DFT results

Task: estimate the PBE+D3(BJ) result for Mo2S2SeTe in P3m1, No. 156.
Answer: formation energy per atom -0.72 eV atom⁻¹

Task: estimate the optB88-vdW result for HfTe2 in P-3m1.
Answer: volume per atom 31.7 A^3/atom